Compound  Space group  Functional  Remark  Result
La2UPuN6  P21/c  r²SCAN  -  effective hole mass along the crystallographic c axis 2.7 m_e; mh* (⊥ bc plane) 4.4 m_e; hole mass along the b-axis 7.2 m_e
SnIn3Ag4Ba2  P-4m2  r²SCAN  -  orbital-resolved DOS at EF for Ba 5d (eV⁻¹ per Ba atom) 0.70; orbital-resolved DOS at EF for Ag 4d (eV⁻¹ per Ag atom) 0.067; orbital-resolved DOS at EF for In 5s (eV⁻¹ per In atom) 0.063; orbital-resolved DOS at EF for In 5p (eV⁻¹ per In atom) 0.87; orbital-resolved DOS at EF for Sn 5s (eV⁻¹ per Sn atom) 0.057; orbital-resolved DOS at EF for Sn 5p (eV⁻¹ per Sn atom) 0.48
Nb4LaNaO12  I4/mmm  r²SCAN  -  mh (∥ ab) 2.8 m_e; effective hole mass along the crystallographic c axis 5.1 m_e
Na3CoAsO7C  P2_1  r2SCAN+U  -  Vzz(As) -1.13 ×10²¹ V/m²; As quadrupolar asymmetry parameter ηQ 0.45; size of the As NMR quadrupolar coupling CQ 8.48 MHz; frequency of the uppermost As NQR line 4.38 MHz
GaZnAuMg  R3m  r²SCAN  -  mean Bader atomic volume of magnesium 6.5 Å^3; mean Bader atomic volume of gold 28.4 Å^3; mean Bader atomic volume of zinc 18.7 Å^3; mean Bader atomic volume of gallium 18.9 Å^3
Hg2PbSrF8  I-4m2  r²SCAN  -  Pb 6s electron count per atom (filled states) 1.9; DOS-weighted average of E − E_VBM over occupied Pb 6s states -4.24 eV; Pb 6p electron count per atom (filled states) 0.7; DOS-weighted average of E − E_VBM over occupied Pb 6p states -3.35 eV; Hg 5d electron count per atom (filled states) 9.9; DOS-weighted average of E − E_VBM over occupied Hg 5d states -4.27 eV
Au4CaGe2  C2/m  r²SCAN  metallic, and in good metals electrons carry most of the heat  B/G 3.45; speed of sound (longitudinal) 3.27 km/s; transverse sound velocity 1.50 km/s; vm 1.69 km/s; Debye temperature (ΘD) 183 K; κL,min 0.46 W/(m·K)
Ga2Mn2Sc2C  C2/m  r²SCAN  -  mean atomic volume 15.6 Å³ per atom
Al4AuMgGe2  R-3m  r²SCAN  metallic, and in good metals electrons carry most of the heat  B/G 1.95; speed of sound (longitudinal) 5.06 km/s; transverse sound velocity 2.79 km/s; vm 3.11 km/s; Debye temperature (ΘD) 346 K; κL,min 0.83 W/(m·K)
Sn2Pd8B  Immm  r²SCAN  -  mean atomic volume 15.2 Å³ per atom
C11H18Cl2N4OPdS  P-1  HSE  -  calculated Eg^dir 4.66 eV; calculated Eg (with SOC) 4.66 eV
RbLiMgPo2  I-4m2  r2SCAN+rVV10  -  mean Bader effective charge QB of Rb 0.80 e; mean Bader effective charge QB of Li 0.87 e; mean Bader effective charge QB of Mg 1.56 e; mean Bader effective charge QB of Po -1.61 e
Ga9Rb2Fr  I-4m2  r²SCAN  -  VB1–VB2 splitting 0.39 eV
GaNi4Ca2Si3  P-4m2  r²SCAN  -  mean atomic volume 15.3 Å³ per atom
Sn4AgIr2  R-3m  r²SCAN  -  ε″ (interband, 0.5 eV) 60; ε″ (interband, 0.75 eV) 36; ε″ (interband, 1 eV) 23; ε″ (interband, 1.25 eV) 22; ε″ (interband, 1.5 eV) 19; ε″ (interband, 2 eV) 12
IrVGe  P-6m2  r²SCAN  -  E_f -0.44 eV per atom
In2ReH5  I4mm  r2SCAN+rVV10  -  calculated min. direct gap (incl. SOC) 1.62 eV
Pt2RuY3  P4/mmm  r²SCAN  -  Y 4d electron count per atom (filled states) 2.0; centre of gravity of the occupied Y 4d states with respect to the Fermi energy -2.68 eV; Ru 4d electron count per atom (filled states) 7.5; centre of gravity of the occupied Ru 4d states with respect to the Fermi energy -1.71 eV; Pt 5d electron count per atom (filled states) 9.0; centre of gravity of the occupied Pt 5d states with respect to the Fermi energy -3.50 eV
Sn2IrBaGe  I4mm  r²SCAN  -  Vzz(Ba) 3.34 ×10²¹ V/m²; Ba quadrupolar asymmetry parameter ηQ 0.00; size of the Ba NMR quadrupolar coupling CQ 19.1 MHz; frequency of the uppermost Ba NQR line 9.53 MHz; Vzz(Sn) 30.0 ×10²¹ V/m²; Sn quadrupolar asymmetry parameter ηQ 0.12
Y2ScRu3  Cmmm  r²SCAN  -  Y 4d electron count per atom (filled states) 2.1; centre of gravity of the occupied Y 4d states with respect to the Fermi energy -1.87 eV; Sc 3d electron count per atom (filled states) 1.7; centre of gravity of the occupied Sc 3d states with respect to the Fermi energy -1.66 eV; Ru 4d electron count per atom (filled states) 7.5; centre of gravity of the occupied Ru 4d states with respect to the Fermi energy -1.48 eV
Zn8NiSc3  R3m  r²SCAN  -  width of the photon-energy range with hyperbolic dispersion 0.00 eV; mean interband ε″ (800–2500 nm) 47
PbLiCsF6  P312  r2SCAN shifted to the HSE06 gap  -  long-wavelength refractive index 1.47; optical dielectric constant 2.15; refractive index at 589 nm 1.48; optical anisotropy Δn in the long-wavelength limit 0.009; birefringence at 589 nm 0.010; Abbe number 48
Zr6As2N  C2/m  r²SCAN  -  bare intraband plasma frequency ħω_p 2.91 eV; smallest principal Drude plasma energy ħω_p 1.91 eV; energy of the lowest plasmon mode 18.18 eV; solar absorptance at zero transmittance 47 %; T_lum (film thickness 10 nm) 22 %; width of the photon-energy range with hyperbolic dispersion 0.00 eV
Cu2NaFr2Cl6  C2/m  r2SCAN+rVV10  -  calculated band gap in the semiconducting spin channel 3.92 eV